{"formula": "InAu2Sb2", "sg": "No. 139", "xc": "DFT (PBE)", "D(E) averaged from about 0.2 eV below to about 0.2 eV above E_F [states/eV per atom]": 0.354}
{"formula": "Mo6IrPt", "sg": "No. 200", "case": "[110], [001] shear strain component = +2.25%", "xc": "DFT (PBE)", "D(E) averaged from about 0.2 eV below to about 0.2 eV above E_F [states/eV per atom]": 1.264, "strain energy E_s [meV per atom]": 1.276, "shear stress σ_s [GPa]": 1.170}
{"formula": "CoNi2Si6", "sg": "No. 139", "case": "biaxially strained by +1% in the (110) plane", "xc": "DFT (r2SCAN)", "D(E) averaged from about 0.2 eV below to about 0.2 eV above E_F [states/eV per atom]": 0.142}
{"formula": "SiSn", "sg": "No. 8", "xc": "DFT (PBE)", "D(E) averaged from about 0.2 eV below to about 0.2 eV above E_F [states/eV per atom]": 0.066}
{"formula": "LaLuNi2O6", "sg": "No. 44", "case": "NM calculation", "xc": "DFT-LDA", "D(E) averaged from about 0.2 eV below to about 0.2 eV above E_F [states/eV per atom]": 0.399}
{"formula": "Mg2TlGa", "sg": "No. 216", "xc": "DFT (r2SCAN)", "D(E) averaged from about 0.2 eV below to about 0.2 eV above E_F [states/eV per atom]": 0.369}
{"formula": "FeB-type ZrSi", "xc": "AM05", "D(E) averaged from about 0.2 eV below to about 0.2 eV above E_F [states/eV per atom]": 0.272}
{"formula": "NiIn2", "sg": "No. 225", "xc": "LAK", "D(E) averaged from about 0.2 eV below to about 0.2 eV above E_F [states/eV per atom]": 0.461, "mean Fermi velocity ⟨v_F⟩ [10⁵ m/s]": 9.550}
{"formula": "B2 ScPt", "sg": "Pm-3m", "xc": "DFT (PBE)", "D(E) averaged from about 0.2 eV below to about 0.2 eV above E_F [states/eV per atom]": 0.628, "mean Fermi velocity ⟨v_F⟩ [10⁵ m/s]": 6.873, "G_H [GPa]": 41.86, "VRH-averaged elastic modulus E [GPa]": 114.1, "c11 [GPa]": 177.6, "c12 [GPa]": 118.5}
{"formula": "Ti2SiO", "sg": "No. 65", "xc": "DFT (PBE)", "D(E) averaged from about 0.2 eV below to about 0.2 eV above E_F [states/eV per atom]": 0.381, "mean Fermi velocity ⟨v_F⟩ [10⁵ m/s]": 3.351}
{"formula": "SnS", "sg": "P-6m2", "xc": "AM05", "D(E) averaged from about 0.2 eV below to about 0.2 eV above E_F [states/eV per atom]": 0.258, "mean Fermi velocity ⟨v_F⟩ [10⁵ m/s]": 7.160}
{"formula": "Sn2Si3", "sg": "No. 44", "case": "[100], [001] shear strain component = +0.75%", "xc": "PBE+D3(BJ)", "D(E) averaged from about 0.2 eV below to about 0.2 eV above E_F [states/eV per atom]": 0.063}
{"formula": "BaSrSi4", "sg": "No. 119", "case": "biaxially strained by +0.75% in the (001) plane", "xc": "DFT (PBE)", "D(E) averaged from about 0.2 eV below to about 0.2 eV above E_F [states/eV per atom]": 0.301}
{"formula": "In2Ga2P3Sb", "sg": "P3m1", "xc": "r2SCAN+rVV10", "remark": "doubtful", "D(E) averaged from about 0.2 eV below to about 0.2 eV above E_F [states/eV per atom]": 0.100}
{"formula": "ZrIr4Ga", "sg": "No. 216", "xc": "DFT (PBE)", "D(E) averaged from about 0.2 eV below to about 0.2 eV above E_F [states/eV per atom]": 0.976}
{"formula": "CsCl-type ScAl", "xc": "DFT (PBEsol)", "D(E) averaged from about 0.2 eV below to about 0.2 eV above E_F [states/eV per atom]": 0.405, "mean Fermi velocity ⟨v_F⟩ [10⁵ m/s]": 4.488}
{"formula": "BaSnO3", "sg": "No. 221", "case": "at the lattice parameters of BaPbO3", "xc": "DFT (PBEsol)", "remark": "doubtful", "D(E) averaged from about 0.2 eV below to about 0.2 eV above E_F [states/eV per atom]": 0.023}
{"formula": "CrGeTe2", "sg": "No. 58", "case": "biaxially strained by +0.8% in the (001) plane", "xc": "DFT (PBE)", "D(E) averaged from about 0.2 eV below to about 0.2 eV above E_F [states/eV per atom]": 0.260, "spin polarization near E_F [%]": 97.76, "highest spin magnetic moment among all atomic sites [μB]": 3.449, "strain energy E_s [meV per atom]": 0.595, "mean in-plane stress (negative in compression) [GPa]": 0.595}
{"formula": "CuIn2GeO6", "sg": "P-6m2", "case": "-2.4% biaxial strain in the (0001) plane", "xc": "DFT (r2SCAN)", "D(E) averaged from about 0.2 eV below to about 0.2 eV above E_F [states/eV per atom]": 0.084, "spin polarization near E_F [%]": -35.25, "highest spin magnetic moment among all atomic sites [μB]": 0.773, "strain energy E_s [meV per atom]": 10.44, "mean in-plane stress (negative in compression) [GPa]": -6.080}
{"formula": "AgNi", "sg": "No. 156", "xc": "vdW-DF-cx", "D(E) averaged from about 0.2 eV below to about 0.2 eV above E_F [states/eV per atom]": 1.155, "mean Fermi velocity ⟨v_F⟩ [10⁵ m/s]": 2.449, "spin polarization near E_F [%]": -66.48, "highest spin magnetic moment among all atomic sites [μB]": 0.531}
{"formula": "Ni2In3", "sg": "P-3m1", "xc": "DFT (r2SCAN)", "D(E) averaged from about 0.2 eV below to about 0.2 eV above E_F [states/eV per atom]": 0.345}
{"formula": "TaNb2W4Al", "sg": "P4/mmm", "case": "+2.4% biaxial strain in the (110) plane", "xc": "DFT-LDA", "D(E) averaged from about 0.2 eV below to about 0.2 eV above E_F [states/eV per atom]": 0.934}
{"formula": "AlCoPtNi", "sg": "Pmmm", "case": "-2% uniaxial strain along [001]", "xc": "DFT-LDA", "D(E) averaged from about 0.2 eV below to about 0.2 eV above E_F [states/eV per atom]": 1.089, "mean Fermi velocity ⟨v_F⟩ [10⁵ m/s]": 2.427, "spin polarization near E_F [%]": -39.75, "highest spin magnetic moment among all atomic sites [μB]": 1.046}
{"formula": "hcp Co", "sg": "No. 194", "xc": "DFT (r2SCAN)", "D(E) averaged from about 0.2 eV below to about 0.2 eV above E_F [states/eV per atom]": 0.773, "spin polarization near E_F [%]": -68.76, "highest spin magnetic moment among all atomic sites [μB]": 1.934, "experimental value": "ordered moment 1.72 μB (for Co, 0 K, neutron diffraction)"}
{"formula": "PbZnSe2", "sg": "R-3m", "case": "on the lattice of PbZnS2", "xc": "DFT (PBEsol)", "D(E) averaged from about 0.2 eV below to about 0.2 eV above E_F [states/eV per atom]": 0.090}
{"formula": "Sr2TiRuO6", "sg": "No. 87", "xc": "DFT (PBEsol)", "D(E) averaged from about 0.2 eV below to about 0.2 eV above E_F [states/eV per atom]": 0.572}
{"formula": "TiS2", "sg": "No. 164", "case": "biaxially strained by -1.5% in the (0001) plane", "xc": "GFN1-xTB (tight binding)", "remark": "doubtful: it relaxed to a cell whose proportions differ from the given one's by over 8%", "D(E) averaged from about 0.2 eV below to about 0.2 eV above E_F [states/eV per atom]": 0.306, "mean Fermi velocity ⟨v_F⟩ [10⁵ m/s]": 1.039, "strain energy E_s [meV per atom]": 2.647, "mean in-plane stress (negative in compression) [GPa]": -1.967}
{"formula": "Sc2AlP3", "sg": "No. 187", "xc": "DFT (PBE)", "D(E) averaged from about 0.2 eV below to about 0.2 eV above E_F [states/eV per atom]": 0.181}
{"formula": "Rb", "sg": "No. 229", "xc": "DFT (r2SCAN)", "D(E) averaged from about 0.2 eV below to about 0.2 eV above E_F [states/eV per atom]": 0.826, "mean Fermi velocity ⟨v_F⟩ [10⁵ m/s]": 8.178}
{"formula": "Cd4SeS3", "sg": "No. 221", "xc": "DFT (PBEsol)", "remark": "doubtful", "D(E) averaged from about 0.2 eV below to about 0.2 eV above E_F [states/eV per atom]": 0.087}
{"formula": "CuAu2AgSn4", "sg": "No. 10", "xc": "DFT (PBE)", "D(E) averaged from about 0.2 eV below to about 0.2 eV above E_F [states/eV per atom]": 0.350}
{"formula": "hexagonal WC", "case": "biaxially strained by -4.5% in the (0001) plane", "xc": "DFT (PBEsol)", "D(E) averaged from about 0.2 eV below to about 0.2 eV above E_F [states/eV per atom]": 0.136, "strain energy E_s [meV per atom]": 133.4, "mean in-plane stress (negative in compression) [GPa]": -49.76}